Calculated properties

At the r2SCAN-D4/SMD//B3LYP-D4 with no outer waters level, the aqueous conversion of [RuO(C2O4)(H2O)3] (octahedral, triplet, ligand bound by 2 carboxyl O) to [Ru(C2O4)(OH)2(H2O)] (trigonal bipyramidal, singlet, ligand bound by 2 carboxyl O) (balanced by liquid water; ligand, in any protonation state: oxalate) (remark: not checked against measurements) shows a standard Gibbs energy change at 25 °C of 31.8 kJ mol⁻¹.
At the LC-ωPBE-D3(BJ)/SMD//B3LYP-D4 with no outer waters level, the aqueous conversion of [NbO(C2H3O2)(OH)2(H2O)2] (distorted octahedral, singlet, ligand bound by 1 carboxyl O) to [NbO(C2H3O2)(OH)2(H2O)] (octahedral, singlet, ligand bound by 2 carboxyl O) (balanced by liquid water; ligand, in any protonation state: acetate) (remark: not checked against measurements) shows a standard Gibbs energy change at 25 °C of -7.3 kJ mol⁻¹.
At the r2SCAN-D4/SMD//B3LYP-D4 with no outer waters level, the aqueous conversion of [Zn(NO3)3(H2O)3]⁻ (octahedral, singlet, ligand bound by 3 O) to [Zn(NO3)3(H2O)2]⁻ (octahedral, singlet, ligand bound by 4 O) (balanced by liquid water; ligand, in any protonation state: nitrate) (remark: not checked against measurements) shows a standard Gibbs energy change at 25 °C of 0.0 kJ mol⁻¹.
According to LC-ωPBE-D3(BJ)/SMD//B3LYP-D4 with no outer waters, the aqueous conversion of [Mn(C6H5O7)(OH)(H2O)4]²⁻ (distorted octahedral, sextet, ligand bound by 1 carboxyl O, protonated at alcohol O) to [Mn(C6H5O7)(OH)]²⁻ (tetrahedral, sextet, ligand bound by 1 alcohol OH and 2 carboxyl O, protonated at coordinated alcohol O) (balanced by liquid water; ligand, in any protonation state: citrate) (remark: not checked against measurements) has a standard Gibbs energy change at 25 °C of -53.1 kJ mol⁻¹.
According to ωB97M-V/SMD//B3LYP-D4 with no outer waters, the aqueous conversion of [Zr(C2H3O2)(OH)(H2O)5]²⁺ (dodecahedral, singlet, ligand bound by 2 carboxyl O) to [Zr(C2H3O2)(OH)(H2O)6]²⁺ (dodecahedral, singlet, ligand bound by 1 carboxyl O) (balanced by liquid water; ligand, in any protonation state: acetate) (remark: not checked against measurements) has a standard Gibbs energy change at 25 °C of 21.4 kJ mol⁻¹.
According to r2SCAN-D4/SMD//B3LYP-D4 with no outer waters, the aqueous conversion of [TiO(C2H3O2)2(OH)2]²⁻ (distorted octahedral, singlet, ligand bound by 3 carboxyl O) to [TiO(C2H3O2)2(OH)2(H2O)]²⁻ (octahedral, singlet, ligand bound by 2 carboxyl O) (balanced by liquid water; ligand, in any protonation state: acetate) (remark: not checked against measurements) has a standard Gibbs energy change at 25 °C of 1.4 kJ mol⁻¹.
At the LC-ωPBE-D3(BJ)/SMD//B3LYP-D4 with no outer waters level, the aqueous conversion of [WO3(C2H3NO2)]²⁻ (distorted trigonal bipyramidal, singlet, ligand bound by 1 O on N and 1 carbonyl O) to [WO3(C2H4NO2)(OH)]²⁻ (octahedral, singlet, ligand bound by 1 O on N and 1 carbonyl O, protonated at amide N) (balanced by liquid water; ligand, in any protonation state: acetohydroxamate) (remark: not checked against measurements) shows a standard Gibbs energy change at 25 °C of 18.9 kJ mol⁻¹.
According to LC-ωPBE-D3(BJ)/SMD//B3LYP-D4 with no outer waters, the aqueous conversion of [Ga(CH2N5)(CH3N5)(OH)2(H2O)] (trigonal bipyramidal, singlet, ligand bound by 2 ring N, protonated at ring N) to [Ga(CH3N5)2(OH)3] (trigonal bipyramidal, singlet, ligand bound by 2 ring N, protonated at ring N ×2) (balanced by liquid water; ligand, in any protonation state: 5-aminotetrazolate) (remark: not checked against measurements) has a standard Gibbs energy change at 25 °C of 3.4 kJ mol⁻¹.
According to ωB97M-V/SMD//B3LYP-D4 with no outer waters, the aqueous conversion of [Cu(C5H8NO2)(H2O)4]⁺ (octahedral, doublet, ligand bound by 1 amine N and 1 carboxyl O) to [Cu(C5H8NO2)(H2O)2]⁺ (square planar, doublet, ligand bound by 1 amine N and 1 carboxyl O) (balanced by liquid water; ligand, in any protonation state: L-prolinate) (remark: not checked against measurements) has a standard Gibbs energy change at 25 °C of 6.2 kJ mol⁻¹.
According to ωB97M-V/SMD//B3LYP-D4 with no outer waters, the aqueous conversion of [Sc(H3SiO4)(OH)(H2O)4]⁺ (octahedral, singlet, ligand bound by 1 O, protonated at O ×3) to [Sc(H3SiO4)(OH)(H2O)5]⁺ (pentagonal bipyramidal, singlet, ligand bound by 1 O, protonated at O ×3) (balanced by liquid water; ligand, in any protonation state: silicate) (remark: not checked against measurements; a structure keeps a stray imaginary mode) has a standard Gibbs energy change at 25 °C of 16.4 kJ mol⁻¹.
At the ωB97M-V/SMD//B3LYP-D4 with no outer waters level, the aqueous conversion of [Ce(C2O4)(OH)(H2O)5]⁺ (square antiprismatic, singlet, ligand bound by 2 carboxyl O) to [Ce(C2O4)(OH)(H2O)4]⁺ (pentagonal bipyramidal, singlet, ligand bound by 2 carboxyl O) (balanced by liquid water; ligand, in any protonation state: oxalate) (remark: not checked against measurements) shows a standard Gibbs energy change at 25 °C of -4.1 kJ mol⁻¹.
According to LC-ωPBE-D3(BJ)/SMD//B3LYP-D4 with no outer waters, the aqueous conversion of [Cd(H2PO4)2(H2O)4] (octahedral, singlet, ligand bound by 2 phosphoryl O, protonated at phosphoryl O ×4) to [Cd(H2PO4)2(H2O)3] (trigonal bipyramidal, singlet, ligand bound by 2 phosphoryl O, protonated at phosphoryl O ×4) (balanced by liquid water; ligand, in any protonation state: phosphate) (remark: not checked against measurements) has a standard Gibbs energy change at 25 °C of 4.1 kJ mol⁻¹.
At the r2SCAN-D4/SMD//B3LYP-D4 with no outer waters level, the aqueous conversion of [Ce(C2H4NO2)(H2O)6]²⁺ (dodecahedral, doublet, ligand bound by 1 O on N and 1 carbonyl O, protonated at amide N) to [Ce(C2H4NO2)(H2O)8]²⁺ (tricapped trigonal prismatic, doublet, ligand bound by 1 carbonyl O, protonated at amide N) (balanced by liquid water; ligand, in any protonation state: acetohydroxamate) (remark: not checked against measurements; Ce's f orbital was held fixed, which can move it by several kJ/mol) shows a standard Gibbs energy change at 25 °C of 20.4 kJ mol⁻¹.
At the r2SCAN-D4/SMD//B3LYP-D4 with no outer waters level, the aqueous conversion of [Pt(C2H6NO)(H2O)2]⁺ (square planar, singlet, ligand bound by 1 alcohol O and 1 amine N) to [Pt(C2H7NO)(OH)(H2O)2]⁺ (square planar, singlet, ligand bound by 1 amine N, protonated at alcohol O) (balanced by liquid water; ligand, in any protonation state: ethanolamine) (remark: not checked against measurements) shows a standard Gibbs energy change at 25 °C of 10.2 kJ mol⁻¹.
At the ωB97M-V/SMD//B3LYP-D4 with 12 explicit outer waters and a learned potential's vibrations level, the aqueous conversion of [Hf(C2H3O2)(OH)2(H2O)4]⁺ (dodecahedral, singlet, ligand bound by 2 carboxyl O) to [Hf(C2H3O2)(OH)2(H2O)3]⁺ (octahedral, singlet, ligand bound by 1 carboxyl O) (balanced by liquid water; ligand, in any protonation state: acetate) (remark: not checked against measurements; unsure by about 10 kJ/mol) shows a standard Gibbs energy change at 25 °C of 7.0 kJ mol⁻¹.
At the ωB97M-V/SMD//B3LYP-D4 with 12 explicit outer waters and a learned potential's vibrations level, the aqueous conversion of [CrO2(C3H3O4)(OH)(H2O)] (trigonal bipyramidal, singlet, ligand bound by 1 carboxyl O, protonated at carboxyl O) to [CrO3(C3H4O4)] (tetrahedral, singlet, ligand bound by 1 carboxyl O, protonated at carboxyl O ×2) (balanced by liquid water; ligand, in any protonation state: malonate) (remark: not checked against measurements; unsure by about 10 kJ/mol; a species may have a lower form) shows a standard Gibbs energy change at 25 °C of 19.0 kJ mol⁻¹.
According to r2SCAN-D4/SMD//B3LYP-D4 with no outer waters, the aqueous conversion of [Ti(C6H13NO3)(OH)2] (distorted octahedral, singlet, ligand bound by 2 alcohol O, 1 alcohol OH and 1 amine N, protonated at coordinated alcohol O) to [Ti(C6H12NO3)(OH)] (trigonal bipyramidal, singlet, ligand bound by 3 alcohol O and 1 amine N) (balanced by liquid water; ligand, in any protonation state: triethanolamine) (remark: not checked against measurements) has a standard Gibbs energy change at 25 °C of -16.9 kJ mol⁻¹.
At the ωB97M-V/SMD//B3LYP-D4 with no outer waters level, the aqueous conversion of [Ce(C2HO4)(H2O)8]³⁺ (capped square antiprismatic, singlet, ligand bound by 1 carboxyl O, protonated at carboxyl O) to [Ce(C2HO4)(H2O)6]³⁺ (square antiprismatic, singlet, ligand bound by 2 carboxyl O, protonated at carboxyl O) (balanced by liquid water; ligand, in any protonation state: oxalate) (remark: not checked against measurements) shows a standard Gibbs energy change at 25 °C of -13.5 kJ mol⁻¹.
At the ωB97M-V/SMD//B3LYP-D4 with no outer waters level, the aqueous conversion of [Ce(C5H8NO2)(H2O)7]²⁺ (tricapped trigonal prismatic, doublet, ligand bound by 1 amine N and 1 carboxyl O) to [Ce(C5H8NO2)(H2O)7]²⁺ (square antiprismatic, doublet, ligand bound by 1 carboxyl O) (ligand, in any protonation state: L-prolinate) (remark: not checked against measurements) shows a standard Gibbs energy change at 25 °C of 8.3 kJ mol⁻¹.
According to PBE0-D3(BJ)/SMD//B3LYP-D4 with no outer waters, the aqueous conversion of [Mn(C3H3O4)(H2O)4]⁺ (octahedral, sextet, ligand bound by 2 carboxyl O, protonated at carboxyl O) to [Mn(C3H3O4)(H2O)5]⁺ (octahedral, sextet, ligand bound by 1 carboxyl O, protonated at carboxyl O) (balanced by liquid water; ligand, in any protonation state: malonate) (remark: not checked against measurements) has a standard Gibbs energy change at 25 °C of 1.7 kJ mol⁻¹.
At the LC-ωPBE-D3(BJ)/SMD//B3LYP-D4 with no outer waters level, the aqueous conversion of [Ru(NH3)6(H2O)]⁴⁺ (capped trigonal prismatic, singlet) to [Ru(NH3)6]⁴⁺ (octahedral, triplet) (water gained or lost referenced to the liquid) (remark: not checked against measurements) shows a standard Gibbs energy change at 25 °C of -11.7 kJ mol⁻¹.
At the ωB97M-V/SMD//B3LYP-D4 with no outer waters level, the aqueous conversion of [Fe(C7H5O2)(H2O)5]²⁺ (octahedral, sextet, ligand bound by 1 carboxyl O) to [Fe(C7H5O2)(H2O)4]²⁺ (octahedral, sextet, ligand bound by 2 carboxyl O) (balanced by liquid water; ligand, in any protonation state: benzoate) (remark: not checked against measurements) shows a standard Gibbs energy change at 25 °C of 9.9 kJ mol⁻¹.
At the r2SCAN-D4/SMD//B3LYP-D4 with no outer waters level, the aqueous conversion of [Hf(C2H2O3)(H2O)6]²⁺ (dodecahedral, singlet, ligand bound by 1 alcohol O and 1 carboxyl O) to [Hf(C2H3O3)(OH)(H2O)4]²⁺ (pentagonal bipyramidal, singlet, ligand bound by 1 alcohol OH and 1 carboxyl O, protonated at coordinated alcohol O) (balanced by liquid water; ligand, in any protonation state: glycolate) (remark: not checked against measurements) shows a standard Gibbs energy change at 25 °C of 0.7 kJ mol⁻¹.
At the r2SCAN-D4/SMD//B3LYP-D4 with no outer waters level, the aqueous conversion of [MoO(C2H4NO2)(OH)2(H2O)] (distorted octahedral, doublet, ligand bound by 1 amine N and 1 carboxyl O) to [MoO(C2H5NO2)(OH)3] (trigonal bipyramidal, doublet, ligand bound by 1 carboxyl O, protonated at amine N) (balanced by liquid water; ligand, in any protonation state: glycinate) (remark: not checked against measurements) shows a standard Gibbs energy change at 25 °C of -5.4 kJ mol⁻¹.